Simulation summary

r2SCAN run on Ca₂Ag₄Zn₃Ga (space group P4̄m2, No. 115) finished: interband ε2 (3 eV) = 2.9, interband ε2 (5 eV) = 4.4
r2SCAN run on SrAu₅Al₃ (space group Cmcm, No. 63) finished: states at the Fermi level = 0.34 per eV per atom